According to PBEsol on HSE06 geometries, the V<sub>Al</sub>–Hf<sub>Al</sub> complex in wurtzite aluminum nitride in P6<sub>3</sub>mc (charge +1, spin 3/2, about Cs symmetry, nucleus: Al with 4 N at 1.87 to 1.89 Å, 1.89 Å from the atom with the most spin, mean of 2 alike) (remark: the ground state is unsure) has a quadrupole coupling constant C<sub>Q</sub>(²⁷Al) of 3.59 MHz and a local spin population from Voronoi analysis of 0.005 electrons.
At the r²SCAN on HSE06 geometries level, the V<sub>Al</sub>–C<sub>Al</sub> complex in α-alumina (charge 0, spin 1, about C1 symmetry, nucleus: Al with 6 O at 1.81 to 2.05 Å, 10.75 Å from the atom with the most spin) (remark: the ground state is unsure) shows a quadrupole coupling constant C<sub>Q</sub>(²⁷Al) of 5.44 MHz and a local spin population from Voronoi analysis of -0.006 electrons.